* Bi2In4SeS7 in Cm, No. 8: DFT (LDA) (remark: doubtful: it includes the strain energy of another functional's geometry) energy of mixing from In2BiS4 and In2BiSe4 in the Imma structure 1.442 meV/atom